DFT results

NaBaSnTaO6 in P42/mmc, ion: Cu, by: interstitial, directions: 1
functional: a learned potential (on structures that it relaxed and DFT didn't)
copper interstitial migration energy along the most favorable pathway (machine-learning potential): 3.65 eV

trigonal Ac7Ca14P6NI28 in P3
functional: r²SCAN
E_form: -1.78 eV per atom